PbMgO3 in R3c, no. 161, element: Pb by PBEsol, harmonic → DFT-PBEsol per-axis ⟨u²⟩^(1/2) of Pb at T = 298 K 0.065 angstrom